Compound & Symmetry & Theory & Remark & Energy of mixing from TiTa2NbC4 and HfTa2NbC4 in the C2/m structure [meV/atom] \\
\hline
HfTiTa4Nb2C8 & P-1 & RPBE & doubtful: it includes the strain energy of another functional's geometry & 3.478 \\